Simulation summary

Compound & System & Theory & Remark & Newly formed Ti–O bond distance in the final state [Å] \\
\hline
hydroxylated monoclinic HfO2(-111), with 2.3 terminal OH, 2.3 bridging OH and 2.3 H2O per nm² & reaction O-H* + TiCl4 → O-TiCl3* + HCl (first ligand exchange), 1.31 nm² cell & r2SCAN+rVV10 & other bonds change too & 1.70 \\